According to r2SCAN, a Pb-on-Au substitution (site 2 of 3) in ScAu₃O₆ in P-1 (4.76% Pb substitution) has a cell spin magnetic moment of 1 μ_B and a largest on-site spin moment of 0.146 μ_B.
At the PBEsol level, a neutral Al-on-As antisite (site 1 of 6) in In2Al5As6Sb in Cm (42-atom cell) (remark: doubtful: the moment doesn't fit the electron count, so bands are partly filled on this k-mesh) shows a cell spin magnetic moment of 1.125 μ_B and a largest on-site spin moment of 0.188 μ_B.
According to r²SCAN+D3(BJ), an As-on-S substitution (site 2 of 4) in ordered In₀.₃₇₅Ga₀.₆₂₅Se₀.₅S₀.₅ in P1 (1-in-8 replacement) (remark: doubtful: the moment doesn't fit the electron count, so bands are partly filled on this k-mesh) has a cell spin magnetic moment of 0.778 μ_B and a largest on-site spin moment of 0.150 μ_B.
According to PBEsol, Cr substituting for Ni in NiTa2O6 in P42/mnm (1 in 4) has a cell spin magnetic moment of 8.094 μ_B.